With r²SCAN, we obtain for orthorhombic TiNiGe(210) surface [Pnma] (no spin) a surface energy of 1.88 J/m².
Calculations on orthorhombic CaTcO3(010) surface [Pnma] with r²SCAN yield a surface energy of 1.47 J/m².
Calculations on hexagonal Ti2Al(0001) surface [P63/mmc] with r²SCAN yield a surface energy of 2.22 J/m².
Calculations on the (10-11) surface of NbCu2 [P6/mmm] with r²SCAN yield a surface energy of 2.18 J/m².
With r²SCAN, we obtain for orthorhombic Zr3Mn2Ga6(001) surface [Pmmn] a surface energy of 1.57 J/m².
With r²SCAN, we obtain for trigonal SrAlIO6(11-22) surface [P312] a surface energy of 1.18 J/m².
With r²SCAN, we obtain for monoclinic ScZr3N4(101) surface [C2/m] a surface energy of 1.58 J/m².
Calculations on the (001) surface of Y2IrO6 [P212121] with r²SCAN yield a surface energy of 1.27 J/m².
With r²SCAN, we obtain for trigonal ZrGe2O6(10-12) surface [P-31m] a surface energy of 1.38 J/m².
Calculations on orthorhombic Ni4ZnAl3(001) surface [Pmmm] (no spin) with r²SCAN yield a surface energy of 1.71 J/m².
Calculations on the (210) surface of Mg2Rh5GeB2 [P4/mbm] with r²SCAN yield a surface energy of 2.03 J/m².
Calculations on half-Heusler ScPdBi(110) surface [F-43m] with r²SCAN yield a surface energy of 1.13 J/m².
With r²SCAN, we obtain for orthorhombic Hg2BeTe3(110) surface [Cmc21] a surface energy of 0.17 J/m².
With r²SCAN, we obtain for hexagonal K6MnS4(10-10) surface [P63mc] a surface energy of 0.28 J/m².
With r²SCAN, we obtain for monoclinic ordered MgSiAs0.5P1.5(30-1) surface [C2] a surface energy of 0.86 J/m².
With r²SCAN, we obtain for the (111) surface of RbCu2S3 [C2/m] (remark: may be polar) a surface energy of 0.13 J/m².
Calculations on cubic PdCdSb(110) surface [F-43m] with r²SCAN yield a surface energy of 0.79 J/m².
With r²SCAN, we obtain for rhombohedral Ba2SrTeO6(0001) surface [R-3] a surface energy of 1.08 J/m².
Calculations on alpha-LiMgP(331) surface with r²SCAN yield a surface energy of 0.82 J/m².
With r²SCAN, we obtain for monoclinic Sr2NdRuO6(010) surface [P21/c] a surface energy of 1.14 J/m².
With r²SCAN, we obtain for the (0001) surface of Fe2Si [P-3m1] a surface energy of 1.76 J/m².
With r²SCAN, we obtain for tetragonal MgPd4Au4(301) surface [I4/mmm] a surface energy of 1.20 J/m².
Calculations on monoclinic ordered CdSiSb1.5P0.5(310) surface [C2] with r²SCAN (remark: may be polar) yield a surface energy of 0.57 J/m².
Calculations on trigonal Ti2Mn4Al3(11-20) surface [P-3m1] with r²SCAN yield a surface energy of 1.69 J/m².